First-principles data

| crystal | symmetry | system | functional | spin polarisation near the Fermi level [%] | largest spin moment on one atom [μB] |
|---|---|---|---|---|---|
| CoRh | Amm2, orthorhombic | (010)-oriented surface, 3.7 Å film | r2SCAN meta-GGA | -58.42 | 2.171 |
| fcc Ni | - | (001)-oriented surface, 5.3 Å film | DFT (PBEsol) | -80.37 | 0.754 |